How well do first-principles methods describe Li2SnSe3·7H2O (P-1)?

Density
- expt.: 2.501 g/cm³ (triclinic, calculated from X-ray cell)
- calculated, r2SCAN+rVV10: 2.57 g/cm³